DFT results

monoclinic HfO2 (P21/c), F on O's site, charge -1, on the O site with 3 Hf at 2.04 to 2.14 Å | r2SCAN (remark: such values missed their lab check, which had only other elements; the frozen core may make Hf's shifts 10 to 20% too large) | initial-state ΔEB(Hf 4f), defective minus perfect crystal, for a single atom 2.2 Å from the defect centre (lower signed value of 2 site types there) -0.78 eV | initial-state Hf 4f core-level binding energy shift relative to the pristine crystal for an atom 2.2 Å from the defect center (higher value of 2 inequivalent site types at that distance) 0.23 eV | Hf 4f binding energy shift relative to defect-free bulk in the initial-state approximation (single atom 2.3 Å from the defect centre) 0.03 eV | Hf 4f binding energy shift relative to defect-free bulk in the initial-state approximation (single atom 3.6 Å from the defect centre) -0.09 eV | Hf 4f binding energy shift relative to defect-free bulk in the initial-state approximation (single atom 3.9 Å from the defect centre) -0.28 eV | Hf 4f binding energy shift relative to defect-free bulk in the initial-state approximation (single atom 4.5 Å from the defect centre) -0.47 eV